Calculated properties

Within HISS, a sheet of WSnS2Se2 [Cm] (2 layers) is found to have a DOS near E_F (about ±0.2 eV) of 0.243 states/eV per atom.
Within HSE, Sr4As3PF4 [Cm] is found to have an average volume per atom of 20.5 Å3/atom.
The (100) surface plane of Sc₃Rh [Pnma] (thickness t = 9.8 Å) was studied in HSE, where its calculated energy band gap equals 0.00 eV. In experiments on bulk Sc3Rh (phase not stated), the band gap is 0 eV (a metal, no gap).
Au₃Sn₃Bi [R3̄] was studied in SevenNet-l3i5 (machine-learned potential) (remark: doubtful: it relaxed to a cell whose proportions differ from the given one's by over 8%), where its formation enthalpy equals -0.10 eV atom⁻¹.